Simulation summary

Cs₂O₃Pb in Cmcm | r²SCAN+rVV10 | density 6.53 g/cm³ | energy above competing phases -70 meV/atom | cohesive energy 3.63 eV/atom
Lu₂MgO₁₂Zr₄ in P1 | r²SCAN | density 6.68 g/cm³ | cohesive energy 7.20 eV/atom
Li8Sr2Ga9 in R3 | r²SCAN | density 4.12 g/cm³ | energy above competing phases 59 meV/atom | states at Fermi level 0.35 per eV per atom
orthorhombic BaI₂ | r²SCAN+rVV10 | density 5.19 g/cm³ | energy above competing phases -306 meV/atom | cohesive energy 3.81 eV/atom [expt.: density 5.15 g/cm³ (orthorhombic, 298 K), cohesive energy 244.8 kcal/mol, or 3.539 eV per atom (298 K)]
Hg2CdTe3 in R3m | r²SCAN+rVV10 | density 7.14 g/cm³ | energy above competing phases 6 meV/atom | cohesive energy 1.99 eV/atom
O₄PbTa in C2/c | r²SCAN+rVV10 | density 9.29 g/cm³ | energy above competing phases 15 meV/atom | cohesive energy 6.16 eV/atom
AuNiY₂ in Amm2, no spin | r²SCAN | density 8.15 g/cm³ | cohesive energy 4.72 eV/atom | states at Fermi level 0.594 per eV per atom
F₄H₂Mg in P2₁/c | rev-vdW-DF2 | density 2.49 g/cm³
Ta6CoGe2 in P-62m | PBE | density 14.28 g/cm³ | energy above competing phases 2 meV/atom | cohesive energy 7.12 eV/atom | states at Fermi level 0.46 per eV per atom
Ba₃Li in Pm3̄m | r²SCAN | density 3.13 g/cm³ | cohesive energy 1.83 eV/atom | states at Fermi level 1.48 per eV per atom
RbPdAuCl4 in P21/m | r²SCAN | density 4.13 g/cm³ | energy above competing phases 44 meV/atom | cohesive energy 2.94 eV/atom
Br₂Zr in P6₃/mmc | r²SCAN+rVV10 | density 5.59 g/cm³ | energy above competing phases -64 meV/atom | cohesive energy 4.50 eV/atom [expt.: Br2Zr (phase not stated): density 5 g/cm³]
Cl₅MgMn₃N in P2₁/m | r²SCAN+U+rVV10 | density 3.29 g/cm³ | energy above competing phases 60 meV/atom
CsNbTe3 in Pnna | r²SCAN+rVV10 | density 5.69 g/cm³ | cohesive energy 3.81 eV/atom | states at Fermi level 0.25 per eV per atom
LiY2B6 in P6/mmm | r²SCAN | density 4.09 g/cm³ | cohesive energy 5.63 eV/atom | states at Fermi level 0.36 per eV per atom
Sb2O3 in P21/c | r²SCAN | density 5.25 g/cm³ | energy above competing phases 13 meV/atom | cohesive energy 4.08 eV/atom [expt.: Sb2O3 (phase not stated): cohesive energy 4.14 eV per atom (heats of formation); Sb2O3 (valentinite, Pccn): density 5.8292 g/cm³ (298 K, X-ray diffraction)]